Calculated properties

According to r²SCAN+rVV10, Rb2Ag2SnCl6 [#12] has an electron effective mass me* at 22° from the (001) normal of 0.45 mₑ, a me*[010] of 0.58 mₑ and a me* (2° from [10−1]) of 0.89 mₑ. According to r²SCAN+U, CoCrV4O12 [#1] has a me* at 10° from b of 3.9 mₑ and an electron effective mass at 15° from the normal to the bc plane of 10 mₑ. According to DFT (r2SCAN), ZrTiIr2As2 [#6] has a me*[010] of 0.22 mₑ and a me* perpendicular to that axis of 0.21 mₑ. At the r²SCAN+U+rVV10 level, CoMoPoO6 [#18] shows an a-axis electron effective mass of 1.0 mₑ, a me*[010] of 1.2 mₑ and an electron m* (∥ c) of 10 mₑ. At the r²SCAN+rVV10 level, (NH4)4P2O7 [#15] shows an electron effective mass me* at 7° from the (001) normal of 0.52 mₑ, a me* (7° from [100]) of 0.53 mₑ and a me*[010] of 0.54 mₑ. At the r²SCAN+rVV10 level, Cs3As2Br6Cl3 [#164] shows an in-plane (ab) electron effective mass of 0.36 mₑ and an electron m* (∥ c) of 0.46 mₑ. According to DFT (r2SCAN), Mg2ScUN4 [P2/m] has a [101]-direction electron mass of 4.6 mₑ, a me*[010] of 9.9 mₑ and a [10−1]-direction electron mass of 15 mₑ. At the DFT (r2SCAN) level, Ni2W(CN)8 [#140] shows an in-plane (ab) electron effective mass of 3.3 mₑ and an electron m* (∥ c) of 2.2 mₑ. At the DFT (r2SCAN) level, PdAuF5 [#2] shows a me* (2° from [01−1]) of 2.3 mₑ and a me* (8° from [011]) of 4.0 mₑ. According to r²SCAN+U, SrCrF6 [#12] has an electron mass 5° off the c-axis of 6.8 mₑ, a me*[010] of 26 mₑ and an electron effective mass at 5° from the normal to the bc plane of 36 mₑ. According to r²SCAN+rVV10, stibnite Sb2S3 [#62] has a me*[010] of 0.18 mₑ, an electron m* (∥ c) of 1.1 mₑ and an a-axis electron effective mass of 6.2 mₑ. At the DFT (r2SCAN) level, CaPd2F8 [#12] shows an electron mass 2° off the c-axis of 1.1 mₑ and an electron effective mass at 2° from the normal to the bc plane of 32 mₑ. According to DFT (r2SCAN), Cd4SF6 [#137] has an in-plane (ab) electron effective mass of 0.33 mₑ and an electron m* (∥ c) of 0.35 mₑ. According to r²SCAN+rVV10, C8H12ClNO2 [#9] has an electron mass 16° off the c-axis of 3.0 mₑ and an electron effective mass at 16° from the normal to the bc plane of 5.8 mₑ. At the r²SCAN+U level, Sr4Ti3VO12 [#139] shows an in-plane (ab) electron effective mass of 0.95 mₑ and an electron m* (∥ c) of 1.3 mₑ. According to r²SCAN+rVV10, KSrBr3 [R-3] has an in-plane (ab) electron effective mass of 0.39 mₑ and an electron m* (∥ c) of 0.41 mₑ.